* beta-Si3N4 in P63/m: GW (G0W0@r²SCAN) theoretical band gap 6.74 eV; vs measured: Si3N4 (amorphous): band gap = 5.0 eV (approximate value)
* Mg2RhB6 in Pbam: r²SCAN theoretical band gap 0.00 eV
* Cd8Be3O11 in Cc: DD-RSH-CAM with spin-orbit coupling theoretical band gap 2.90 eV
* Mg4ON2 in Fd-3m: r²SCAN+rVV10 theoretical band gap 0.70 eV
* Rb2Sb3 in Fmmm: HSE06 theoretical band gap 0.34 eV
* Li2(NH3)2Te in C2/m: G0W0 with spin-orbit coupling theoretical band gap 4.11 eV
* Li2CuAl3Ge6N12 in Pc: HSE06 theoretical band gap 2.83 eV
* ZnSi3C2N2 in Pmn21: r²SCANh theoretical band gap 2.76 eV